DFT results

AlB2-type TiB₂ (space group P6/mmm, No. 191) by GGA-PBEsol -> crystal density 4.584 g/cm³, mean distance to the closest neighbouring atom 1.949 angstrom, lattice constant a 3.019 angstrom, cell parameter along the c axis 3.190 angstrom, average distance from the Ti site to its 12 nearest neighbors 2.362 angstrom [expt.: density = 4.5 g/cm³ (hexagonal, hP3), a = 3.028, c = 3.228 Å]
rhombohedral PtIrCu₂ (space group R3m, No. 160) by SevenNet-l3i5 (machine-learned potential) (remark: without LO-TO splitting) -> top zone-centre optical mode 237 cm-1